According to r2SCAN, LaCa5 (P4/mmm) has a Fermi-level density of states of 1.10 per eV per atom.

According to r2SCAN+rVV10 shifted to the HSE06 gap, DyPaSe4 (C2/m) (remark: 4f levels left out) has a calculated blueshift of the absorption onset from the bandgap of 0.35 eV, an absorption threshold for vertical transitions at α = 10 μm⁻¹ of 2.75 eV, an optical absorption coefficient for vertical transitions at a wavelength of 589 nm of 0.027 per μm and an ideal solar cell efficiency η (thickness L = 0.5 μm, direct absorption) of 15.1 %.

At the r2SCAN+rVV10 level, Y6Sb3TeSe2 (C2/m) shows an imaginary part of the dielectric constant due to interband transitions at 3 eV of 8.9 and an imaginary part of the dielectric constant due to interband transitions at 5 eV of 9.0.

At the r2SCAN level, Ti2Pd2Au (Cmcm) shows a lightness in the CIE L*a*b* color space of 75, a CIELAB a* of -1, a CIELAB b* of 2 and a chroma (C*_ab) of 2.

According to r2SCAN, Pt12MnHf3 (P4/mmm) has a total magnetic moment per atom of 0.30 Bohr magnetons per atom.

According to r2SCAN, Ir2RhNpB2 (Cmmm) has a Fermi-level density of states of 0.41 per eV per atom.

At the r2SCAN level, GaNi2Sc2 (Immm) shows a Fermi-level density of states of 0.57 per eV per atom.

At the HSE06 level, AcHF10B2 (P21/m) shows a calculated smallest direct gap of 10.06 eV, a calculated E_g (with SOC) of 10.02 eV and a calculated direct gap E_g,dir with spin-orbit coupling included of 10.02 eV.